Simulation summary

Calculations on Ta on Hf's site next to interstitial O in HfZrO4 (space group Pc) (polar orthorhombic phase, Hf and Zr in alternate (001) planes, charge -2, spin 1/2, about C1 symmetry, nucleus: Hf with 8 O at 2.10 to 2.59 Å, 3.32 Å from the atom with the most spin) with PBEsol on HSE06 geometries yield a net spin on the atom (in its Voronoi cell) of 0.046 electrons.

With r²SCAN, we obtain for Be on Ga's site next to S on As's site in zinc-blende GaAs (space group F-43m) (in its lowest form at each charge) an isotropic principal value of the elastic dipole (positive if it expands the crystal) (charge 0) of -7.3 eV.

Calculations on the reaction Al(dmae)2* + F* + Hdmae(g) → Al(dmae)3* + HF(g) (dmae = 2-dimethylaminoethoxide) at the added Al atom (originally bonded to 5 F) on α-AlF$_{3}$(01$\bar{1}$2) with a single AlF$_{3}$ ad-unit (1.92 nm² surface cell) with ωB97M-V//r2SCAN+rVV10 (remark: not checked against measurements) yield a reaction energy of the ligand's uptake of -0.35 eV.

With HSE06//r2SCAN+rVV10, we obtain for initially bare GaN(10-10), after replacing 2 N by 3 O at 2.0 places per nm² (0.99 nm² surface cell) a highest occupied level of the slab's upper half (relative to vacuum) of -7.30 eV and a lowest unoccupied level of the slab's upper half (relative to vacuum) of -4.48 eV.